First-principles data

- subsurface interstitial H under the ferromagnetic Co(0001) surface, energetically most favourable site 2.15–4.3 Å into the slab, at 2.1 H atoms per square nanometre: rev-vdW-DF2 Δz of H from the topmost clean-surface atoms (positive outward) -2.96 angstrom, shortest H–Co distance 1.78 angstrom, q_Bader(H) -0.24 e, change in the slab's magnetic moment -0.6 μB
- atomic hydrogen incorporated interstitially just below the (111)-oriented Pt surface, 2.1 H/nm², most stable site at depth ≤ 2.15 Å: rev-vdW-DF2 Δz of H from the topmost clean-surface atoms (positive outward) -1.29 angstrom, shortest H–Pt distance 1.66 angstrom, q_Bader(H) 0.05 e
- saddle point for H migration into the Ni/Si-terminated (111) surface of NiSi, axes b < a < c, 1.3 H atoms/nm², between its most stable site up to 2.15 Å deep and that 2.15 to 4.3 Å deep: rev-vdW-DF2 Δz of H from the topmost clean-surface atoms (positive outward) -2.79 angstrom, shortest H–Ni distance 1.55 angstrom, shortest H–Si distance 1.75 angstrom, q_Bader(H) -0.36 e
- the transition state for diffusion of H into the Ir(111) surface, the most weakly bound atom of an adsorbed layer of 15.5 H atoms/nm² (9 per cell), with the others left on the surface, between its most stable site up to 2.15 Å deep and that 2.15 to 4.3 Å deep: rev-vdW-DF2 Δz of H from the topmost clean-surface atoms (positive outward) -2.17 angstrom, shortest H–Ir distance 1.70 angstrom, distance d_H–H to the nearest neighbouring H of the overlayer 3.55 angstrom, q_Bader(H) -0.12 e
- the transition state for diffusion of H into the Ni-terminated δ-Ni2Si(100) surface, axes b < a < c, 1.9 H atoms/nm², between its most stable site on the surface and that up to 2.15 Å deep: rev-vdW-DF2 Δz of H from the topmost clean-surface atoms (positive outward) -2.24 angstrom, shortest H–Ni distance 1.62 angstrom, q_Bader(H) -0.14 e
- H adsorbed on Ru(0001), adsorbate density 15.7 H nm⁻² (9/cell), lowest-energy position of the weakest-bound atom, remaining adsorbates on the surface: rev-vdW-DF2 Δz of H from the topmost clean-surface atoms (positive outward) 1.10 angstrom, shortest H–Ru distance 1.89 angstrom, distance d_H–H to the nearest neighbouring H of the overlayer 2.71 angstrom, q_Bader(H) -0.21 e
- TS for inward diffusion of H at Rh(111), θ_H = 10.6 nm⁻² (6 atoms/cell), least-bound adatom between its lowest on-surface minimum and its lowest subsurface minimum at depth ≤ 2.15 Å, rest of the adlayer still adsorbed: rev-vdW-DF2 Δz of H from the topmost clean-surface atoms (positive outward) -0.17 angstrom, shortest H–Rh distance 1.68 angstrom, distance d_H–H to the nearest neighbouring H of the overlayer 2.95 angstrom, q_Bader(H) -0.12 e
- saddle point for H migration into the Si-terminated (111) surface of NiSi2, θ_H = 2.0 atoms/nm², between the lowest surface minimum and the lowest subsurface minimum at depth ≤ 2.58 Å: rev-vdW-DF2 Δz of H from the topmost clean-surface atoms (positive outward) -1.59 angstrom, shortest H–Si distance 1.64 angstrom, shortest H–Ni distance 1.92 angstrom, q_Bader(H) -0.50 e
- transition state for diffusion of H into the stepped Mo(321) surface, the most weakly bound atom of an adsorbed layer of 10.8 H atoms/nm² (6 per cell), with the others left on the surface, between its most stable site up to 2.15 Å deep and that 2.15 to 4.3 Å deep: rev-vdW-DF2 Δz of H from the topmost clean-surface atoms (positive outward) -1.84 angstrom, shortest H–Mo distance 1.78 angstrom, distance d_H–H to the nearest neighbouring H of the overlayer 3.11 angstrom, q_Bader(H) -0.46 e
- H in place of one Si atom 4.4 Å below the Co/Si-terminated CoSi(100) surface, H sits at the side of the vacancy, whose formation is included: rev-vdW-DF2 Δz of H from the topmost clean-surface atoms (positive outward) -4.98 angstrom, deviation of the hydrogen atom from the regular lattice position 1.02 angstrom, shortest H–Co distance 1.72 angstrom, q_Bader(H) -0.16 e, Δr_max (host atoms) 0.11 angstrom
- saddle point for H migration into the Si-terminated (011) surface of IrSi, axes b < a < c, the most weakly bound atom of an adsorbed layer of 10.2 H atoms/nm² (8 per cell), with the others left on the surface, between its most stable site on the surface and that up to 2.15 Å deep: rev-vdW-DF2 Δz of H from the topmost clean-surface atoms (positive outward) -0.62 angstrom, shortest H–Si distance 1.70 angstrom, shortest H–Ir distance 1.73 angstrom, distance d_H–H to the nearest neighbouring H of the overlayer 2.37 angstrom, q_Bader(H) -0.36 e
- H substituting for one Al atom at a depth of 4.4 Å in Al/Ir-terminated IrAl(110), H sits at the side of the vacancy, whose formation is included: rev-vdW-DF2 Δz of H from the topmost clean-surface atoms (positive outward) -3.37 angstrom, deviation of the hydrogen atom from the regular lattice position 1.03 angstrom, shortest H–Ir distance 1.76 angstrom, q_Bader(H) -0.05 e, Δr_max (host atoms) 0.09 angstrom
- transition state for diffusion of H into the ferromagnetic Ni(111) surface, θ_H = 2.1 atoms/nm², between the lowest surface minimum and the lowest subsurface minimum at depth ≤ 2.15 Å: rev-vdW-DF2 Δz of H from the topmost clean-surface atoms (positive outward) -0.22 angstrom, shortest H–Ni distance 1.56 angstrom, q_Bader(H) -0.22 e, change in the slab's magnetic moment -0.6 μB
- saddle point for H migration into the Si-terminated (111) surface of CoSi2, 2.0 H atoms per nm², between the lowest-energy site up to 2.58 Å below the surface and the lowest-energy site 2.58–5.16 Å below it: rev-vdW-DF2 Δz of H from the topmost clean-surface atoms (positive outward) -3.81 angstrom, shortest H–Si distance 1.65 angstrom, shortest H–Co distance 1.77 angstrom, q_Bader(H) -0.55 e